Simulation summary

According to DD-PBE0 on HSE06 geometries, Si(Hf) in HfZrO4 (HZO) (space group Pc) (polar orthorhombic phase, Hf and Zr in alternate (001) planes, charge +1, spin 1/2, about C1 symmetry, nucleus: Zr with 7 O at 2.10 to 2.22 Å, 2.14 Å from the atom with the most spin) has a quadrupole coupling eQVzz/h of ⁹¹Zr of 18.0 MHz and a net spin on the atom (in its Voronoi cell) of -0.008 electrons.

According to PBEsol on HSE06 geometries, Mg(Zr) in monoclinic zirconium dioxide (space group P2_1/c) (charge -1, spin 1/2, about C1 symmetry, nucleus: Zr with 7 O at 2.03 to 2.25 Å, 2.2 Å from the atom with the most spin) (remark: this charge is never the stable one) has a quadrupole coupling eQVzz/h of ⁹¹Zr of 12.0 MHz and a net spin on the atom (in its Voronoi cell) of -0.013 electrons.